First-principles data

optB86b-vdW predicts that the (110) surface of Li8Pb3 [C2/m] (12.1 Å film) has an electron work function of 3.46 eV. HSE06 predicts that the (101) surface of La2Zr2O5Te2 [I4/mmm] (4.1 Å film) has a mean distance to the closest neighbouring atom of 2.293 Å, a geometric slab thickness excluding atomic radii of 3.587 Å and a shortest nearest-neighbor distance of 1.912 Å. r2SCAN+SOC gives the neutral point defect v$_\text{P}$ in BaPdP [P2$_{1}$3, cubic] (24-atom supercell) a DOS near E$_{F}$ (about ±0.4 eV) of 0.437 states/eV per atom. HISS+SOC predicts that ordered Ta$_{2}$Se$_{1.5}$S$_{1.5}$ [Pm, monoclinic] has a DOS near E$_{F}$ (about ±0.4 eV) of 0.268 states/eV per atom. PBEsol gives MgCd$_{2}$S$_{3}$ [Cmc2$_{1}$, orthorhombic] an atomic volume of 23.9 Å³/atom. HSE06 predicts that Al$_{2}$MoO$_{6}$ [P4$_{2}$/mnm, tetragonal] has a calculated widest band gap in the vicinity of the Fermi level of 2.317 eV and a calculated HOMO-LUMO gap of 2.317 eV. HSE06 gives the (001) surface of Ra2ZrO4 [I4/mmm] (13.8 Å film) a mean distance to the closest neighbouring atom of 2.309 Å, a geometric slab thickness excluding atomic radii of 11.09 Å and a shortest nearest-neighbor distance of 2.055 Å. PBEsol+DMFT predicts that Mo substituting for Cr (next to 3 Al and 9 Cr) in Cr5Al8 [R3m] (1 in 10) has a largest lasting magnetic moment of any d shell in the paramagnetic regime of 1.580 Bohr magnetons and a largest unscreened (instantaneous) d-shell local moment of 2.524 Bohr magnetons. MS1 gives Ta$_{5}$MoIr$_{6}$ [Pm, monoclinic] (remark: doubtful: it includes the strain energy of another functional's geometry) a formation energy of -0.56 eV/atom. PBEsol gives the point defect Cd$_\text{Tl}$ in CsHgTlCl$_{6}$ [P312, trigonal] (on 1 of 6 sublattice sites) a total magnetization of the cell of 1 Bohr magnetons and a largest single-site spin moment (m$_{max}$) of 0.077 Bohr magnetons. optPBE-vdW predicts that NbVO$_{5}$ [P4/nmm, tetragonal] has an orientationally averaged effective hole mass (harmonic average) of 2.151 m₀. r2SCAN gives the Pt$_{5}$Au(110) surface [P4/mmm, tetragonal] (t$_{film}$ = 3.9 Å) a mean distance to the closest neighbouring atom of 2.722 Å, a geometric slab thickness excluding atomic radii of 2.103 Å and a shortest nearest-neighbor distance of 2.687 Å. PBEsol predicts that the NbSi$_{2}$C$_{3}$(010) surface [Imm2, orthorhombic] (t$_{film}$ = 9.7 Å) has a surface energy of 1.91 J/m^2. PBEsol gives the LaPtPdIn(11$\bar{2}$0) surface [P$\bar{6}$m2, hexagonal] (t$_{film}$ = 4.6 Å) a DOS near E$_{F}$ (about ±0.2 eV) of 0.483 states/eV per atom. PBEsol predicts that the point defect Mg$_\text{Ca}$ (site 1 of 2) in NaCa$_{2}$AgBr$_{6}$ [R3, rhombohedral] (on 1 of 6 sublattice sites) has a substitution energy of 1.78 eV. r2SCAN gives In$_{2}$GaP$_{2}$As [Cm, monoclinic] a lattice constant a of 17.97 Å, a b-axis lattice constant of 4.111 Å and a lattice parameter c of 8.235 Å. HLE16 gives the LaPbSbO$_{6}$(11$\bar{2}$0) surface [P312, trigonal] (t$_{film}$ = 10.9 Å) an ionization energy of 8.43 eV. HSE06 predicts that the point defect Bi$_\text{Ti}$ in Ti$_{2}$AlN [P6$_{3}$/mmc, hexagonal] (on 1 of 16 sublattice sites) has a DOS near E$_{F}$ (about ±0.4 eV) of 0.339 states/eV per atom. PBEsol predicts that the ordered In$_{0.5}$Ga$_{0.5}$As$_{0.25}$Sb$_{0.75}$(11$\bar{2}$0) surface [P3m1, trigonal] (t$_{film}$ = 4.4 Å) has a surface energy of 0.34 J/m^2. r2SCAN+D3(BJ) gives the neutral point defect v$_\text{Se}$ (site 7 of 8) in NbW$_{2}$MoSe$_{8}$ [Cm, monoclinic] (24-atom supercell) an average nearest-neighbor outward relaxation at the defect site of -0.121 Å and a max. displacement of host atoms of 0.158 Å. HSE06 predicts that BaCrP$_{2}$O$_{7}$ [P$\bar{1}$, triclinic] has a largest single-site spin moment (m$_{max}$) of 3.715 Bohr magnetons. PBEsol gives the point defect Ru$_\text{Al}$ (4-fold site) in brownmillerite-type Ca$_{2}$Al$_{2}$O$_{5}$ (on 1 of 8 sublattice sites) a substitution energy of 7.79 eV. r2SCAN-L predicts that Pd$_{3}$PtSn$_{8}$ [Pm$\bar{3}$m, cubic] has an alloy formation enthalpy from the Fm$\bar{3}$m parent compounds PtSn$_{2}$ and PdSn$_{2}$ of 3.044 meV atom⁻¹. PBEsol predicts that LaIn$_{3}$Bi$_{2}$ [C2/c, monoclinic] has an atomic volume of 28.0 Å³/atom. HSE06 gives the PtNi$_{3}$(010) surface [C2/m, monoclinic] (t$_{film}$ = 6.5 Å) (remark: doubtful: the cells may be in different spin or electronic states, so their differences needn't come from the stated change) a DOS near E$_{F}$ (about ±0.2 eV) of 0.241 states/eV per atom, a spin polarization near the Fermi level of -6.35 % and a largest single-site spin moment (m$_{max}$) of 1.224 Bohr magnetons. r2SCAN gives the HfZr$_{2}$C$_{3}$(10$\bar{1}$0) surface [P$\bar{3}$m1, trigonal] (t$_{film}$ = 14.2 Å) a DOS near E$_{F}$ (about ±0.2 eV) of 0.339 states/eV per atom. LDA gives Sr$_{2}$CaMg$_{3}$ [P4/mmm, tetragonal] a DOS near E$_{F}$ (about ±0.2 eV) of 0.889 states/eV per atom. MS-B86bl predicts that the point defect Er$_\text{Lu}$ in M-fergusonite LuNbO$_{4}$ (on 1 of 4 sublattice sites) has a total magnetization of the cell of 3 Bohr magnetons and a largest single-site spin moment (m$_{max}$) of 2.885 Bohr magnetons. vdW-DF2 predicts that the (11-20) surface of Ag4CuIn [P3m1] (8.8 Å film) (remark: doubtful: it includes the strain energy of another functional's geometry) has a surface energy of 0.34 J/m^2. PBEsol gives the neutral point defect v$_\text{Ga}$ (site 1 of 2) in ordered Ga$_{0.75}$Al$_{0.25}$P$_{0.5}$Sb$_{0.5}$ [Cmm2, orthorhombic] (32-atom cell, μ$_{i}$ = μ$_{i}$(pure element)) a ΔE$_{f}$ of 2.26 eV. r2SCAN predicts that the (100) surface of AgTaO3 [P4/mbm] (11.0 Å film) has an electron affinity of 3.69 eV. PET-MAD-S 1.6 (machine-learned potential) predicts that ordered PdSnTe$_{3.5}$Se$_{0.5}$ [P1, triclinic] has an incompressibility of 25 GPa.